[RPBE] grain boundary diffusion of Si in bcc Mo along the Σ5(310)[001] symmetric tilt boundary (remark: the same calculation in r2SCAN missed its lab check): segregation energy from the energetically most favorable site in bulk molybdenum (negative if exothermic) = -0.53 eV